Computed values

| Formula | Case | Theory | Remark | In 3d core-level shift (CLS) from the mean In binding energy in the pristine film [eV] |
|---|---|---|---|---|
| amorphous In-Ga-Zn oxide (In:Ga:Zn = 1:3:6) | In atom (neighbours O at 2.05, 2.13, 2.13, 2.17 and 2.19 Å; nearest metal Zn at 2.91 Å), defect-free, quenched sample 1 | HSE06 ΔSCF on r2SCAN geometries | not checked against measurements; a learned potential made the glass | -0.08 |
| amorphous mixed oxide of indium, gallium and zinc in the atomic proportions 10:1:1 | In atom (neighbours O at 2.10, 2.14, 2.14 and 2.21 Å; H at 1.80 Å; nearest metal In at 3.32 Å; 1.8 Å from the defect) at an O vacancy holding one H (charge -1; as H on metal; the missing O was bonded to 4 In; nearest metals In at 1.7 Å, In at 1.9 Å, In at 2.2 Å, In at 3.1 Å and In at 3.7 Å) | r2SCAN ΔSCF | not checked against measurements; a learned potential made the glass; it may ionize in a larger cell; metals trap two of the electrons, and in HSE06 such forms are almost never as stable as charge +1; without the cell's charged background, about 0.2 eV higher per unit of positive charge | 0.16 |
| amorphous mixed oxide of indium, gallium and zinc in the atomic proportions 1:4:1 | In atom (with a share of the trapped electrons; neighbours O at 2.11, 2.14, 2.15, 2.31 and 2.51 Å; nearest metal In at 2.92 Å; 2.91 Å from the defect) at interstitial H (charge -1; as a hydroxyl; nearest metals Ga at 2.4 Å, Zn at 2.6 Å, In at 2.8 Å, In at 2.9 Å and Ga at 3.2 Å) | HSE06 ΔSCF on r2SCAN geometries | not checked against measurements; a learned potential made the glass; metals trap two of the electrons, and in HSE06 such forms are almost never as stable as charge +1; without the cell's charged background, about 0.2 eV higher per unit of positive charge | -0.70 |
| amorphous mixed oxide of indium, gallium and zinc in the atomic proportions 2:1:1 | In atom (with a share of the trapped electrons; neighbours O at 2.15, 2.20 and 2.36 Å; nearest metal Ga at 2.71 Å; 1.49 Å from the defect) at an O vacancy (charge 0; the missing O was bonded to 1 In and 2 Ga; nearest metals In at 1.5 Å, Ga at 1.7 Å, Ga at 2.8 Å, Zn at 3.2 Å and Zn at 3.3 Å) | LAK ΔSCF on r2SCAN geometries | not checked against measurements; a learned potential made the glass | -0.08 |